Calculated properties

r2SCANh gives Ba2ZnN2 (I4/mmm) a calculated least direct gap of 1.33 eV, a calculated band gap with spin-orbit coupling of 1.23 eV, a density of 5.45 g/cm³ and an energy above competing phases of -49 meV/atom. HSE06 gives CdAu2GeTeSe3 (Cm) a calculated least direct gap of 0.44 eV. HSE06 predicts that Sc3MoN4 (P2/c) has a calculated least direct gap of 1.43 eV. HSE06 predicts that GeSeS (I212121) has a calculated least direct gap of 3.01 eV and a calculated band gap with spin-orbit coupling of 2.86 eV. HSE06 predicts that MgZrN2 (I41/amd) has a calculated least direct gap of 1.60 eV. HSE06 predicts that Ag2MgSiSe4 (Pc) has a calculated least direct gap of 2.40 eV. HSE06 gives BaZn2Si2O7 (Cmcm) a calculated least direct gap of 5.43 eV. HSE06 predicts that Li2Pb5Cl12 (C2/m) has a calculated least direct gap of 4.08 eV and a calculated band gap with spin-orbit coupling of 3.10 eV. HSE06 predicts that Cu2ZnSiTe2Se2 (C2) has a calculated least direct gap of 1.47 eV and a calculated band gap with spin-orbit coupling of 1.33 eV. HSE06 predicts that Sr2OI2 (Ibam) has a calculated least direct gap of 4.44 eV and a calculated band gap with spin-orbit coupling of 4.19 eV. HSE06 predicts that PbF2 (Fm-3m) has a calculated least direct gap of 5.86 eV and a calculated band gap with spin-orbit coupling of 5.33 eV. In the lab, PbF2 (Fm-3m) shows a band gap of 5.0 eV (CaF2 type, approximate) and a band gap of 5.0 eV (cubic). HSE06 predicts that SrGeN2 (P21/c) has a calculated least direct gap of 4.08 eV and a calculated band gap with spin-orbit coupling of 4.02 eV.